DFT results

| Compound | Symmetry | Case | Method | Remark | Result |
|---|---|---|---|---|---|
| Ge | Fd-3m | under a constant hydrostatic pressure of 4 GPa, in tension along [111], other stresses relaxed, stress and strain counted from the hydrostatic state | HSE06 on r2SCAN geometries | on a coarse k-mesh that may miss the band edges | band gap at the r2SCAN maximum stress 0.00 eV |
| (111)[1-10] STGB in rutile TiO2 | - | - | HSE | from thin grains and few k-points, so it can be tenths of an eV off; the two grains' band edges are offset, which narrows the gap; may depend on the cell's size | calculated band gap E_g 3.33 eV; highest filled level measured from the bulk valence band maximum -0.14 eV; lowest unoccupied level relative to the bulk CBM 0.08 eV |